Calculated properties

bare Ru(0001), band of the Mo-O stretch of O bonded to Mo and Ru (one mode per cell) at the reacting site after the step MoO2Cl* → MoO2* + Cl* (earlier: MoO2Cl2 dissociates at its bond to Cl), 1.0 nm² cell by PBEsol (remark: such values missed their lab check in r2SCAN+rVV10; the product may have lower forms) → wave number (harmonic) 742 cm⁻¹
ordered In₀.₂₅Al₀.₇₅P (P-43m), point defect Sr(In), chemically ordered alloy by HSE06 (remark: a charge may not be stable; the host's gap may be too narrow; not checked against measurements) → (3+/2+) CTL above the VBM 0.01 eV, (3+/2+) CTL below the CBM 2.39 eV, (2+/0) CTL above the VBM 0.28 eV, (2+/0) CTL below the CBM 2.12 eV
the aqueous cleavage of the Ta-O bond of TaO(OH)2-OTaO(OH)2 (a cluster model of Ta2O5) by H3PO4, 2 further explicit waters, etchant at 1 mol/L, a path on which the metal first binds the new group by B3LYP-D4/C-PCM (remark: this method missed its lab check; a lower path may exist; the metal has fewer neighbors than in many solids, so may react far more easily than its film; the metal may hold too few waters; ωB97M-V's barriers on metals are below measured ones; forms with a further bridge, which can be much lower, were left out) → rise in G at 25 °C evaluated between the same two points as the ωB97M-V barrier 67.2 kJ/mol
β-Si3N4(0001) with 6.0 NH2 and 6.0 NH per nm², band of the antisymmetric Si-N stretch of NH bonded to two Si (one mode per cell) at the reacting site after the step N-H* + Si(nPr)(OMe)3 → N-Si(nPr)(OMe)2* + MeOH, 1.5 nm² cell by PBEsol (remark: not checked against measurements; the product may have lower forms) → IIR per cell (E ⊥ surface) 73 km/mol
amorphous In-Ga-Zn-O (In:Ga:Zn = 1:4:1), Ga atom (bonded to 4 O; 3.88 Å from the defect) at interstitial H (charge -1; as H on metal; nearest metals In at 1.9 Å, In at 2.1 Å, Ga at 2.8 Å, In at 3.0 Å and Ga at 3.0 Å) by HSE06 on r²SCAN geometries (remark: such values missed their lab check; a learned potential made the glass; usually not the lowest form at this charge) → ⁷¹Ga quadrupole coupling constant (C_Q) 25.3 MHz
inward hopping of O atoms at the CoSi(100) surface with Co/Si termination, weakest-bound of 8 O adatoms per supercell (10.3 atoms/nm²), from its preferred subsurface site in the top 2.15 Å to its preferred site 2.15 to 4.3 Å below the surface, others still adsorbed by RPBE on rescaled rev-vdW-DF2 geometries (remark: not checked against measurements; not the effective barrier, as the route passes a lower minimum that would trap the atom) → ETS − EIS without zero-point energy 2.43 eV
HfSiO4 (I41/amd), B on Si's site next to F on O's site, charge -1, spin 1/2, about Cs symmetry by PBEsol on HSE06 geometries (remark: this charge is never the stable one) → total spin population on the B atoms 0.36 electrons, total spin population on the F atoms 0.00 electrons, total spin population on the Hf atoms 0.15 electrons, total spin population on the O atoms 0.34 electrons, total spin population on the Si atoms 0.15 electrons
amorphous Ga-Zn oxide (Ga:Zn = 5:1), Ga atom (neighbours O at 1.83, 1.85, 1.86 and 1.89 Å; nearest metal Zn at 3.12 Å; 2.65 Å from the defect) at interstitial H (charge 0; as unbonded H; nearest metals Zn at 2.4 Å, Ga at 2.6 Å, Ga at 2.7 Å, Ga at 2.7 Å and Ga at 2.8 Å) by HSE06 on r²SCAN geometries (remark: a learned potential made the glass; this form is never the stable one in HSE06) → s contribution to the local spin moment in the PAW sphere -0.002 electrons, p component of the local spin magnetization in the PAW sphere -0.003 electrons, nd↑ − nd↓ in the atom's PAW sphere -0.001 electrons
HfC (Fm-3m), solute Mn atoms, chemical potentials bounded by the elemental phases or spontaneous vacancy formation, competing compounds not considered by optB86b-vdW on r²SCAN geometries (remark: the same calculation in r2SCAN missed its lab check; this route is in doubt) → Q (V_Hf mechanism, equilibrium, Hf-rich, from the most stable site) 12.16 eV, activation energy for Hf-vacancy-mediated diffusion at equilibrium under C-rich conditions, referenced to the most stable site 10.74 eV
pristine Si₀.₅Ge₀.₅(100) with buckled dimers in a p(2×2) arrangement, C atom (bonded to 3 H and N; one of 2 alike) of intact adsorbed HNMe2, coverage = 0.82/nm2 by r²SCAN on r²SCAN+rVV10 geometries (remark: one random arrangement of the alloy) → Bader atomic charge q(C) in the electronic ground state 0.26 e, q_Bader(C) with the core hole (hole charge included) -0.81 e, adsorbate's uptake of Bader electrons in response to core ionisation (overstates the charge transfer) 0.20
ferroelectric Pca2_1 Hf₀.₅Zr₀.₅O₂(001) film sandwiched between Ti-terminated TiN(111) electrodes under short-circuit conditions, 8 cation planes thick, ordered alloy, rock-salt TiN strained to fit the film, abrupt single-domain model, polarization counted from cubic fluorite, with Ru in place of the metal of the electrode's first plane at its top interface, at the top electrode by RPBE on r²SCAN+rVV10 geometries (remark: the same calculation in r2SCAN+rVV10 missed its lab check; includes any change in the interface's bonding) → Φn(P away from electrode) − Φn(P toward electrode) -1.27 eV
zinc-blende CdTe (F-43m), Re on Cd's site, net spin 4 μB at charge +1 and 5 μB at charge 0, in a metastable form at charge +1 by HISS → generalized coordinate change ΔQ, charge states +1/0 6.71 amu^½ Å, largest atomic displacement between the +1 and 0 charge states 0.19 Å
the first transition state in the aqueous cleavage of the B-O bond of B(OH)2-OSi(OH)3 (a cluster model of borosilicate glass) by acid hydrolysis with H3O⁺, 6 further explicit waters, etchant at 1 mol/L, associative path; at this point: B-O forms by ωB97M-V/SMD//B3LYP-D4 → Wiberg bond index (WBI) for the B-O bond to the departing group 0.91, net atomic charge of the boron centre from intrinsic atomic orbitals 0.92 e, IAO charge q(O) of the leaving atom -0.87 e, WBI of the forming B–O bond 0.26
reaction AlH3(N(CH3)3)* → AlH3* + N(CH3)3* on Al/Sc-terminated Al3Sc(111) precovered with 3.0 (Cp) per nm², periodic surface cell of 2.03 square nanometres by harmonic transition-state theory on RPBE//rev-vdW-DF2 (remark: the surface itself rearranges; may include a further rebuilding of the surface; no saddle was found on the path; may be too fast, as any rise to the separated fragments isn't counted) → lg(k_fwd/s⁻¹) at 200 °C 9.9, lg(k_fwd/s⁻¹) at 300 °C 10.7, lg(k_fwd/s⁻¹) at 400 °C 11.2
CH₃CHCCHCCHCH adsorbed on CoSi₂(110) exposing both Co and Si atoms by RPBE//rev-vdW-DF2 (remark: the same calculation in rev-vdW-DF2 missed its lab check) → formation energy w.r.t. CH₄(g) + H₂(g) 8.21 eV
amorphous In-Ga oxide (In:Ga = 1:5), O atom (bonded to 3 Ga; 3.55 Å from the defect) at interstitial H (charge -1; as a hydroxyl; nearest metals Ga at 2.4 Å, Ga at 2.6 Å, Ga at 2.7 Å, Ga at 2.7 Å and Ga at 2.8 Å) by HSE06 on r²SCAN geometries (remark: such values missed their lab check; a learned potential made the glass; metals trap two of the electrons, and in HSE06 such forms are almost never as stable as charge +1) → ¹⁷O quadrupole coupling constant (C_Q) 4.26 MHz
the reaction Ti(N(CH3)2)3(Cp)* → Ti(cyclo[CCHCHCHCH])(N(CH3)2)3* + H* on Si-terminated C54-TiSi2(111) precovered with 2.8 (Cp) per nm², 1.82 nm² cell by r²SCAN+rVV10//rev-vdW-DF2 (remark: the same calculation in rev-vdW-DF2 missed its lab check on clean surfaces' barriers; the clean surface was searched harder than the layer; it binds differently on the clean surface) → difference in gas-referenced transition-state energy between the covered and clean surfaces (covered − clean) 1.30 eV
Cl at the Σ5 (310)[001] symmetric tilt grain boundary in bcc W, dopant on W site, 6.3 dopant atoms/nm² by PBEsol + Landauer transport (remark: the same calculation in r2SCAN missed its lab check on pure metals' clean boundaries; the solute changed the boundary's structure; may not be converged) → change in specific resistance relative to the clean grain boundary 0.92 fΩ m², Sharvin-corrected specific resistance 1.95 fΩ m², mean probability of electron backscattering at the interface 65.0 %, G/A (Landauer) 0.3329 ×10¹⁵ S/m²
CNH2 adsorbed on Pt(111) by rev-vdW-DF2 → nearest-neighbour C_ads–Pt_surf distance 2.00 Å, C–N bond length in the adsorbate 1.34 Å, N–H bond length in the adsorbate 1.02 Å
a Si dangling bond (backed by two Si and one Ge) with N in place of the Si near the interface of SiO2 on Si0.5Ge0.5(001) strained to Si, 0.8 Å into the Si0.5Ge0.5 from interface 2 by HSE06 (remark: one site in one model) → total spin magnetisation in charge state -1 1 μB, closest-neighbor bond length of the N atom, to Si, charge state -1 1.795 Å, intrinsic atomic orbital charge, N atom, q = -1 -0.97 e, largest atomic Hirshfeld spin population, on Si, charge state -1 0.14 μB
a shorted capacitor of wurtzite Al0.67Sc0.33N (0001) between Pt(111) electrodes, 8 cation planes thick, ordered alloy with zigzag chains of the rarer cation, fcc Pt strained to fit the film, abrupt single-domain model, with Ta in place of the metal of the electrode's first plane at its top interface, polarized toward the top interface, planes counted from the interface that the polarization points away from by r²SCAN+rVV10 (remark: not checked against measurements; an electrode reconstructed) → cation–anion polar displacement along the film normal in cation plane 7 0.50 Å, cation–anion polar displacement along the film normal in cation plane 8 0.54 Å
Nb (Im-3m), substitutional Bi on the Nb site at the 1/2⟨111⟩ screw dislocation, Burgers vector b = 1/2⟨111⟩, ξ = ⟨111⟩, linear defect density of 1 per 8.5 Å by PBEsol (remark: the same calculation in r2SCAN missed its lab check in other metals; only the best place tried, as it's hardly bound or is repelled) → dislocation binding energy Eb (Eb > 0 means attraction) -0.08 eV
SiO₂/Si₀.₇₅Ge₀.₂₅(110) interface with the Si₀.₇₅Ge₀.₂₅ strained to Si, Si dangling bond (backed by three Si, a centre of the Pb family) with B in place of the Si near the interface, at a depth of 0.8 Å in the Si₀.₇₅Ge₀.₂₅ from interface 2 by r²SCAN (remark: one site in one model; shallow levels aren't counted) → sole stable charge state within the Si₀.₇₅Ge₀.₂₅ band gap 0.00 e
reaction intermediate for V–O bond cleavage by F⁻ in VO(OH)₂-OVO(OH)₂ (V₂O₅ cluster model) in aqueous solution, 3 further explicit waters, etchant at 1 mol/L, a path on which the metal first binds the new group; at this point: with the bond whole and a new group other than water on the metal by ωB97M-V/SMD//B3LYP-D4 → Wiberg bond index (WBI) for the V-O bond to the departing group 0.76, net atomic charge of the vanadium centre from intrinsic atomic orbitals 1.47 e, IAO charge q(O) of the leaving atom -0.79 e, V-F Wiberg bond order (new bond) 0.59
a-SiO₂ with 4.1 F atoms/nm², etch step (*O)SiF3 + HF(g) + NH3(g) → *OH + NH3(g) + SiF4(g) (HF breaking the last Si-O back bond, with NH3 as the proton's relay; once the site has reacted with 2 HF), reacting Si initially has nearest neighbors F at 1.56, 1.57 and 1.57 Å and O at 1.60 Å and loses its bond to the one at 1.60 Å, 1.45 nm² cell by r²SCAN+rVV10 (remark: one edge is a state of the slab's back; one patch of a glass that a learned potential made; one site of one small amorphous model; the surface is metastable, as it has a lower form) → slab valence band maximum (VBM) including surface states, relative to vacuum, before reaction -8.70 eV, lowest unoccupied orbital energy of the initial slab on the absolute vacuum scale -2.14 eV, E_HOMO − E_vac of the slab (after the step, any gaseous product desorbed) -8.47 eV, E_LUMO − E_vac of the slab (after the step, any gaseous product desorbed) -1.99 eV
the transition state of the gas-phase ligand exchange MoO2F2 + SiH(CH3)3 → MoH(O)2F + SiF(CH3)3, singlet path by ωB97X-D3(BJ) → breaking molybdenum–fluorine bond distance 2.06 Å, Mo-F Mayer bond order (breaking bond) 0.38, breaking silicon–hydrogen bond distance 1.75 Å, Si-H Mayer bond order (breaking bond) 0.35, interatomic distance R(Mo-H) of the incipient bond 1.79 Å, MBO of the forming Mo–H bond 0.56
baddeleyite-type HfO₂, point defect Fᵢ, direction-averaged, q = -1, n_def = 1e20 cm⁻³, carrier-phonon scattering not included by PBEsol (partly with r²SCAN force constants) + T-matrix and Boltzmann transport (remark: the same calculation in r2SCAN missed its lab check on dopants that give free carriers; the defect's scattering is probably a little low; the host's anharmonic force constants fit less well than usual) → κL at 200 K 15.7 W/m-K, κL at 400 K 8.17 W/m-K, κL at 600 K 5.73 W/m-K
single magnesium adatom on 4H-SiC(0001) bearing one H on each top Si atom by HSE06+D3(BJ)//r²SCAN+rVV10 (remark: the same calculation in r2SCAN+rVV10 missed its lab check on metal adatoms) → adatom binding energy relative to the free atom (negative = bound) -0.259 eV
sinoite (Si₂N₂O), point defect Cr(Si), charge +1, spin 1/2, about C1 symmetry, nucleus: Si with 1 O at 1.61 Å and 3 N at 1.70 to 1.77 Å, 3.0 Å from the atom with the most spin by HSE06 (remark: the isotropic part lacks core polarization) → weakest principal silicon-29 hyperfine coupling -22.4 MHz, ²⁹Si principal hyperfine coupling constant (intermediate in magnitude) -22.8 MHz, largest-magnitude principal component of A(²⁹Si) -29.1 MHz
NbI₅* → NbI₄* + I* over Si-terminated NbSi₂(10-12) in the presence of 6.5 CH₃ per nm², periodic surface cell of 1.53 square nanometres by optB88-vdW//rev-vdW-DF2 (remark: the same calculation in rev-vdW-DF2 missed its lab check on clean surfaces' barriers; the barrier may be far too high, as the path may not begin at the reactant's lowest pose; the surface itself rearranges; the layer rearranges into a higher form than its reference, and a lower one may exist; may include a further rebuilding of the surface; it binds differently on the clean surface) → difference in gas-referenced transition-state energy between the covered and clean surfaces (covered − clean) 4.14 eV
(2×1)-reconstructed Si(100) surface with each dimer atom capped by a single H, band of the C-O stretch of O bonded to C and Ir (mixed with the antisymmetric deformation of CH3 bonded to C; C-C stretch of CH bonded to two C; the lower in wavenumber of 2 such; one mode per cell) at the reacting site after the step Si-H* + Ir(acac)3 → Si-Ir(acac)2* + Hacac, slab model with a cell area of 1.2 nm² by r²SCAN+rVV10 (remark: not checked against measurements; the product may have lower forms) → IIR per cell (E ⊥ surface) 0.0 km/mol
ZnO, point defect Re(Zn), total magnetic moment 2 μB for q = +3 and 3 μB for q = +2 by HSE06 → (3+/2+) CTL above the VBM 2.04 eV, (3+/2+) CTL below the CBM 0.50 eV